Calculations on monoclinic Ni2AuZn8 in C2/m, no. 12 with DFT (r2SCAN) yield a spectral width of the hyperbolic regime of 0.00 eV and a mean interband ε″ (800–2500 nm) of 35.

Calculations on YSc2Se4 in P2/m with DFT (r2SCAN) yield a spectral width of the hyperbolic regime of 0.12 eV and a mean interband ε″ (800–2500 nm) of 0.62.

Calculations on orthorhombic CaIrIn4 in Cmcm, no. 63 with DFT (r2SCAN) yield a spectral width of the hyperbolic regime of 0.00 eV and a mean interband ε″ (800–2500 nm) of 44.

Calculations on MgAg3Al2 in P63/mmc with DFT (r2SCAN) yield a spectral width of the hyperbolic regime of 0.00 eV and a mean interband ε″ (800–2500 nm) of 47.

With DFT (r2SCAN), we obtain for tetragonal SrPt3P in P4mm, no. 99 a spectral width of the hyperbolic regime of 0.00 eV and a mean interband ε″ (800–2500 nm) of 27.

With DFT (r2SCAN), we obtain for tetragonal CaHfIr2 in P4/mmm, no. 123 a spectral width of the hyperbolic regime of 0.00 eV and a mean interband ε″ (800–2500 nm) of 38.

With DFT (r2SCAN), we obtain for hexagonal Zr4GeC2Sb in P-6m2, no. 187 a spectral width of the hyperbolic regime of 0.00 eV and a mean interband ε″ (800–2500 nm) of 32.

With DFT (r2SCAN), we obtain for monoclinic AgZn2Ga8 in C2/m, no. 12 a spectral width of the hyperbolic regime of 0.00 eV and a mean interband ε″ (800–2500 nm) of 77.